Computed values

MgSe [R3m] was studied in r2SCAN+rVV10, where its effective mass of electrons equals 0.22 mₑ.
Within r2SCAN, Ba3GeO5 [P-43m] is found to have an effective mass of electrons of 0.42 mₑ.
Within r2SCAN+rVV10, AgKSiAs2 [Cmme] is found to have an effective mass of electrons of 0.52 mₑ.
AgC4O2Br2 [P21/c] was studied in r2SCAN+rVV10, where its effective mass of electrons equals 1.40 mₑ.
Ba3GdScS6 [R-3c] was studied in r2SCAN+rVV10, where its effective mass of electrons equals 1.00 mₑ.
Rb3NaTh3S8 [R-3m] was studied in r2SCAN+rVV10, where its effective mass of electrons equals 1.30 mₑ.
Sc2Cs2TeSe3 [P3m1] was studied in r2SCAN+rVV10, where its effective mass of electrons equals 0.66 mₑ.
Al2SrSe4 [Cccm] was studied in r2SCAN+rVV10, where its effective mass of electrons equals 0.58 mₑ.
VRb2Se5 [C2] was studied in r2SCAN+rVV10, where its effective mass of electrons equals 0.39 mₑ.
LiV(PO4)F [P-1] was studied in r2SCAN+U, where its effective mass of electrons equals 33.00 mₑ.
MnCr2S4 (manganese thiochromite) [C2/m] was studied in r2SCAN, where its effective mass of electrons equals 3.80 mₑ.
Within r2SCAN+rVV10, Sr4PSe2Br [P2/m] is found to have an effective mass of electrons of 0.41 mₑ.